Calculated properties

Within GGA-PBEsol, HgAu₂ZnGa (space group P3m1) (remark: without LO-TO splitting) is found to have a top zone-centre optical mode of 177 cm-1.
IrCu (space group R3̄m) was studied in MACE-MPA-0 (machine-learned potential), where its G_VRH equals 95.65 GPa, its Young's modulus (Voigt–Reuss–Hill average) equals 254.2 GPa, its elastic stiffness coefficient c11 equals 454.1 GPa, its elastic stiffness coefficient c12 equals 220.1 GPa, its elastic stiffness coefficient c13 equals 136.8 GPa and its elastic stiffness coefficient c33 equals 367.5 GPa.
Y₂S₂Se (space group Immm) was studied in EV93, where its effective mass of electrons equals 0.52 m_e.
Ni₄CuAl₃ (space group P4/mmm) was studied in r²SCAN, where its E_f equals -0.51 eV/atom.